Computed values

H-passivated Si(100)-2×1 (one H on every dimer atom) after H-to-F exchange at an areal density of 0.8 nm⁻², recoil ejection of SiF from the surface, outward momentum normal to the surface imparted to the entire SiF moiety, attached via 3 Si–Si bonds with its Si lying 1.51 Å beneath the topmost atom, 1.18 nm² simulation cell, 0 K / r²SCAN molecular dynamics (remark: not checked against measurements) / outward kinetic energy left to the SiF once it has escaped (estimated after a recoil of 8.685 eV): 0.29 eV / outward kinetic energy left to the SiF once it has escaped (estimated after a recoil of 9.275 eV): 1.12 eV